ZnAgZr in P-6m2, #187; r2SCAN meta-GGA; partial DOS of Zr 4d states at EF per eV and Zr atom 1.08; partial DOS of Ag 4d states at EF per eV and Ag atom 0.067; partial DOS of Zn 3d states at EF per eV and Zn atom 0.014